First-principles data

1. zb-GaN:Be,Ti with Be on 12.5% and Ti on 12.5% of cation sites, stress-free, Ga36Be6Ti6N48 SQS supercell, one configuration: r²SCAN+rVV10 volume per cation 21.91 Å3
2. Sr-substituted Pbca Hf0.5Zr0.5O2 (antipolar orthorhombic), Sr/(all cations) = 6.25%, compensating O vacancy site fraction = 3.12%, polar-phase (111) in-plane lattice, ε_∥ = +2%, this phase in its lowest-energy epitaxial orientation, single quasirandom Hf15Zr15Sr2O62 supercell: r²SCAN+rVV10 volume per cation 34.62 Å3, (σ_xx + σ_yy)/2 with z along the plane normal, tensile positive 6.5 GPa
3. Sr-substituted Pbca Hf0.25Zr0.75O2 (antipolar orthorhombic), Sr/(all cations) = 3.12%, compensating O vacancy site fraction = 1.56%, stress-free, Zr24Hf7SrO63 SQS supercell, one configuration: r²SCAN+rVV10 volume per cation 33.76 Å3
4. magnesium-doped HfO2 in the polar Pca2_1 phase, Mg on 6.25% of cation sites with compensating V_O on 3.12% of O sites, film orientation (001), biaxial strain -2%, one Hf30Mg2O62 SQS, switching path: uniform, via Pbcm, oxygen through the cation planes: r²SCAN+rVV10 cell volume per cation at the saddle point 32.03 Å3, theoretical electronic band gap (at the transition state) 3.72 eV
5. wz-ZnO with a cation-site Be concentration of 8.33%, (0001) film with ε_xx = ε_yy = 0% in the film plane, one Zn44Be4O48 SQS supercell, all dipoles reversed together via the layered hexagonal structure: r²SCAN+rVV10 cell volume per cation at the saddle point 21.50 Å3, c/a ratio at the saddle point 1.547, theoretical electronic band gap (at the transition state) 1.59 eV
6. tetragonal (P42/nmc) Hf0.5Zr0.5O2 with Y on 12.5% of the cation sites and Mo on 6.25% of the cation sites, stress-free, one quasi-random Hf13Zr13Y4Mo2O64 cell: r²SCAN+rVV10 (remark: the tetragonal cell is distorted, and is tetragonal only on average) volume per cation 33.96 Å3
7. praseodymium-doped HfO2 in the polar Pca2_1 phase, Pr on 12.5% of cation sites with compensating V_O on 3.12% of O sites, zero pressure, single Hf28Pr4O62 SQS realization, uniform (no nucleation or domain walls) switching via Pbcm with through-plane O displacement past the cations: r²SCAN+rVV10 (remark: the polar phase is strongly distorted; includes an atom's hop to another site; 4f levels left out) cell volume per cation at the saddle point 33.90 Å3, theoretical electronic band gap (at the transition state) 3.62 eV
8. germanium-doped rocksalt ZnO, dopant site fraction 2.08%, compensating cation-vacancy site fraction 2.08%, stress-free, Zn46GeO48 SQS supercell, one configuration: r²SCAN+rVV10 volume per cation 19.20 Å3